Calculated properties

At the r²SCAN+rVV10 level, C4H2O3 (P212121, orthorhombic) shows a mean on site force constant (C) of 837 N/m, a mean on site force constant (H) of 231 N/m and a mean on site force constant (O) of 479 N/m. According to r2SCAN, AuIrS2 (P63/mmc) has a mean on site force constant (Au) of 117 N/m, a mean on site force constant (Ir) of 365 N/m and a mean on site force constant (S) of 255 N/m. At the r2SCAN level, wurtz-stannite Ag2CdSiS4 shows a mean on site force constant (Ag) of 46 N/m, a mean on site force constant (Cd) of 86 N/m, a mean on site force constant (Si) of 286 N/m and a mean on site force constant (S) of 150 N/m. According to r2SCAN, B2 ScMg (Pm-3m, cubic) has a mean on site force constant (Sc) of 69 N/m and a mean on site force constant (Mg) of 69 N/m.